{"formula": "monoclinic HfO₂", "sg": "P2₁/c", "case": "Fᵢ, spin state with total moment 1 μB for defect charge 0 and 0 μB for defect charge -1, metastable form of the defect at charge 0", "xc": "DD-r²SCAN", "remark": "such values missed their lab check", "emission width at 0 K (electron capture at charge 0) [eV]": 0.61}